Ge1 N8 Si2 Sn3 (space group Pm) | MACE-MPA-0 (machine-learned potential) | lowest zone-centre optic mode frequency (negative when imaginary): -70.10 1/cm
C4 Hf1 Nb1 W2 (space group Pmm2) | WC | E_form: -0.18 eV/atom
Cd2 Hg2 S3 Se1 (space group R3m) | r2SCAN+rVV10 | volume per atom: 26.1 Å³/atom
Au4 In1 Sn1 (space group R3) | LAK | D(E) averaged from about 0.2 eV below to about 0.2 eV above E_F: 0.275 states/eV per atom
In1 La2 (space group P63/mmc), +3% biaxial strain in the (0001) plane | PBE | D(E) averaged from about 0.2 eV below to about 0.2 eV above E_F: 1.661 states/eV per atom
Hg1 Mg1 Te3 Zn1 (space group Imm2), +1% uniaxial strain along [010] | PBEsol | theoretical electronic band gap: 0.73 eV
Cu1 O1 (space group P42/mmc), +1.5% biaxial strain in the (100) plane | TPSS | theoretical electronic band gap: 0.00 eV
Ag1 Al2 Co1 (space group P4/mmm), on the lattice of CoCuAl2 | PET-OMat-S (machine-learned potential) | lowest zone-centre optic mode frequency (negative when imaginary): 138.0 1/cm